Calculated properties

Calculations on a substitutional hafnium impurity (Hf(Ni)) in Ni (nickel) with DFT (PBEsol) yield a local moment on the solute of -0.1 μB and a change in the total moment from the defect of -4.3 μB.